First-principles data

## copper (space group Fm$\bar{3}$m, no. 225), interstitial-interstitial B–C complex, 108-atom host supercell, solutes separated by 1.56 Å, 2 host atoms adjacent to both, 6 copper atoms around B and 6 around C
r2SCAN meta-GGA results
relaxation volume difference ΔΩ$_{rel}$ (pair minus sum of isolated defects): -0.3 Å³
max. displacement of a matrix atom: 0.54 Å
net Bader charge of boron: 0.38 e
nearest B–Cu separation: 1.97 Å
net Bader charge of carbon: -1.43 e
nearest C–Cu separation: 1.96 Å